{"compound": "Ag2CdZrTe4", "space_group": "I-42m", "method": "HSE06", "remark": "doubtful", "electron band mass [m₀]": 0.48}
{"compound": "Tl7InS4", "space_group": "P3m1", "method": "MS2", "electron band mass [m₀]": 0.23}
{"compound": "BeZn3STe3", "space_group": "R3m", "method": "mTASK", "electron band mass [m₀]": 0.27}
{"compound": "Cd2MgS2Te", "space_group": "P3m1", "method": "HSE06", "electron band mass [m₀]": 0.18}
{"compound": "Mg2Pb5S4Se3", "space_group": "R3m", "method": "PBEsol", "remark": "doubtful: the gap is so narrow that the bands may be inverted", "electron band mass [m₀]": 0.25}
{"compound": "Ca3In2As4", "space_group": "C2/m", "method": "r2SCAN+D3(BJ)", "electron band mass [m₀]": 0.31}
{"compound": "CaZn4Se4Te", "space_group": "Imm2", "method": "PBEsol", "electron band mass [m₀]": 0.12}
{"compound": "Cs2KI3", "space_group": "P-3m1", "method": "LDA", "electron band mass [m₀]": 0.30}
{"compound": "Ag2SiSe2Te", "space_group": "Cmc21", "method": "r²SCAN", "electron band mass [m₀]": 0.13}
{"compound": "SrGeF", "space_group": "R-3m", "method": "SOGGA11", "remark": "doubtful: it relaxed to a cell whose proportions differ from the given one's by over 8%", "electron band mass [m₀]": 0.08}
{"compound": "FeRuGa6", "space_group": "Pmn21", "method": "r²SCAN", "electron band mass [m₀]": 0.82}
{"compound": "CuAl3Ga2O8", "space_group": "Imm2", "method": "HSE06", "electron band mass [m₀]": 0.34}
{"compound": "ZnNiO2", "space_group": "Pmmm", "method": "PBEsol", "electron band mass [m₀]": 1.07}
{"compound": "MgZn5SSe5", "space_group": "Cm", "method": "N12", "electron band mass [m₀]": 0.12}
{"compound": "Sr3Ca3SnS8", "space_group": "R-3m", "method": "OFR2", "electron band mass [m₀]": 0.37}
{"compound": "VSbO5", "space_group": "C2/c", "method": "rSCAN", "electron band mass [m₀]": 1.44}
{"compound": "SrMgO2", "space_group": "P3121", "method": "r2SCAN+D4", "electron band mass [m₀]": 0.41}
{"compound": "K4H4TeSSe2", "space_group": "Cm", "method": "r²SCAN", "electron band mass [m₀]": 0.41}
{"compound": "Ag2POF5", "space_group": "Imm2", "method": "PBEsol", "electron band mass [m₀]": 0.57}
{"compound": "ordered Cd0.8Hg0.2S0.2Te0.8", "space_group": "R3m", "method": "HISS", "electron band mass [m₀]": 0.10}
{"compound": "La2LuAlO6", "space_group": "R-3", "method": "PBEsol", "remark": "doubtful: two programs disagree under PBEsol", "electron band mass [m₀]": 3.16}
{"compound": "ordered Mg0.5Zn0.5SnSe1.5Te0.5", "space_group": "Cm", "method": "AM05", "electron band mass [m₀]": 0.25}
{"compound": "BiScSb2S6", "space_group": "R3m", "method": "optB88-vdW", "electron band mass [m₀]": 0.25}
{"compound": "Ga2Se3S2", "space_group": "Cm", "method": "r2SCAN+D3(BJ)", "electron band mass [m₀]": 0.25}